DFT results

compound	symmetry	system	functional	net magnetization [Bohr magnetons per atom]
ScTi2Co3	P4/mmm	(110) surface, 8.4 Å film	PBEsol	0.00
GaFe6Ge	#123	-	LDA	1.38